Within PET-MAD-S 1.6 (machine-learned potential), a Zr3SiN(100) slab (#63) (6.9 Å film) is found to have a surface energy σ of 2.38 J m⁻².

Within mBEEF, a Sr2Ag2In(010) slab (#15) (9.1 Å film) (remark: doubtful: it includes the strain energy of another functional's geometry) is found to have a surface energy σ of 0.66 J m⁻².

The (010) surface of Fe4Co4PtNi (Amm2) (7.2 Å film) was studied in BLYP (remark: doubtful: it includes the strain energy of another functional's geometry), where its surface energy σ equals 1.93 J m⁻².

a LaRuGe(100) slab (#129) (17.2 Å film) was studied in DFT (LDA) (remark: doubtful: it includes the strain energy of another functional's geometry), where its surface energy σ equals 1.38 J m⁻².

Within DFT-HSE06, the (100) surface of Ni2GaGe2 (Pmmn) (8.0 Å film) (remark: doubtful: it includes the strain energy of another functional's geometry) is found to have a surface energy σ of 0.94 J m⁻².

Within SevenNet-0 (machine-learned potential), a Pb3SeTe2(001) slab (#71) (13.4 Å film) is found to have a surface energy σ of 0.20 J m⁻².

The (100) surface of La2Pt2In (P4/mbm) (7.8 Å film) was studied in MS0 (remark: doubtful: it includes the strain energy of another functional's geometry), where its surface energy σ equals 1.22 J m⁻².

Within DFT (LDA), a Ni3CuSn3(010) slab (#8) (10.1 Å film) (remark: doubtful: it includes the strain energy of another functional's geometry) is found to have a surface energy σ of 1.35 J m⁻².

Within DFT-HSE06, the (110) surface of NaBa2O6I (Fm-3m) (5.9 Å film) is found to have a surface energy σ of 0.77 J m⁻².

The (110) surface of VPtGa (I4mm) (9.8 Å film) was studied in optB86b-vdW (remark: doubtful: it includes the strain energy of another functional's geometry), where its surface energy σ equals 1.98 J m⁻².

a BaGeAs(11-20) slab (#187) (4.6 Å film) was studied in DFT-HSE06 (remark: doubtful: it includes the strain energy of another functional's geometry), where its surface energy σ equals 0.36 J m⁻².

a Sc5SbSe4(010) slab (#71) (9.7 Å film) was studied in BEEF-vdW (remark: doubtful: it includes the strain energy of another functional's geometry), where its surface energy σ equals 0.84 J m⁻².

a CaNiAgGe(101) slab (#129) (11.0 Å film) was studied in MS1 (remark: doubtful: it includes the strain energy of another functional's geometry), where its surface energy σ equals 0.57 J m⁻².

Within r²SCAN+SOC, a BaSrRhGe(11-20) slab (#160) (4.3 Å film) is found to have a surface energy σ of 0.58 J m⁻².

a FeCuO3(0001) slab (#148) (13.6 Å film) was studied in LDA+U (remark: not the ground state; doubtful: it includes the strain energy of another functional's geometry), where its surface energy σ equals 1.14 J m⁻².

a PtSnTe(100) slab (#29) (13.0 Å film) was studied in DFT-PBEsol, where its surface energy σ equals 0.93 J m⁻².